Computed values

| Formula | System | Method | Remark | Initial-state chemical shift of the Ga 1s binding energy from its mean in the defect-free film [eV] | Change in the atom's initial-state Ga 1s binding energy on introducing the defect [eV] |
|---|---|---|---|---|---|
| amorphous In-Ga mixed oxide with a molar In-to-Ga ratio of 2:1 | Ga atom (bonded to 4 O; to 5 O without the defect; 3.98 Å from the defect) at an O vacancy holding two H (charge 0; as two H on metals; the missing O was bonded to 2 In and 2 Ga; nearest metals Ga at 2.0 Å, Ga at 2.0 Å, In at 2.6 Å, In at 2.6 Å and Ga at 3.5 Å) | r²SCAN | not checked against measurements; a learned potential made the glass; with the core hole its sign may differ | -0.15 | 0.03 |